DFT results

r2SCAN meta-GGA predicts that O_N at an interfacial N dangling bond with Ga2Al back-bonds in Si₃N₄ on the polar faces of Al₀.₂₅Ga₀.₇₅N (Si₃N₄/Al₀.₂₅Ga₀.₇₅N interface 2, nitrogen-polar (000-1) orientation of the Al₀.₂₅Ga₀.₇₅N, 1.1 Å into the Al₀.₂₅Ga₀.₇₅N) (remark: one site in one model; not checked against measurements) has a passivation reaction energy (negative if exothermic) exchanging atoms with O₂ molecules and N₂ molecules at a Fermi level at mid-gap of Al₀.₂₅Ga₀.₇₅N of -4.03 eV.